Within DFT-r2SCAN, C diffusion in bulk Ru (remark: this method missed its lab check) is found to have an interstitial C migration barrier of 1.46 eV.

Within DFT-PBEsol, C diffusion along the Σ5(210)[001] symmetric tilt GB in bcc Mo (remark: the same calculation in r2SCAN missed its lab check) is found to have an interstitial C migration energy along [001] of 1.61 eV and an interstitial C migration energy along [12̄0] of 1.99 eV.